First-principles data

ordered Si0.5Sn0.5 in P3m1, no. 156, (11-20) surface plane, 4.3 Å layer with hydrogen surface passivation by DFT (PBE) → theoretical band gap 1.8 eV
TiNbSiGe in Cm, no. 8, (010) surface plane, 5.4-Å-thick slab by revPBE → theoretical band gap 0.0 eV
CdZnNF in P3m1, no. 156, (11-20) surface plane, 10.2-Å-thick slab by DFT (PBE) → theoretical band gap 0.0 eV
MgSnAs2 in R3m, no. 160, (11-20) surface plane, 4.3-Å-thick slab by DFT (PBEsol) → theoretical band gap 1.2 eV